DFT results

formula & space group & system & theory & binding energy of one added F atom [eV] & volume that one added F atom takes up [Å³] & change of the cell's net moment with one F atom added [μB] \\
\hline
Ti5Ge4 (titanium germanide) & Pnma & interstitial fluorine & DFT-r2SCAN & 2.11 & 9.3 & 0.00 \\
δ′-niobium nitride & - & interstitial fluorine & DFT-PBEsol & -1.65 & 10.7 & 0.00 \\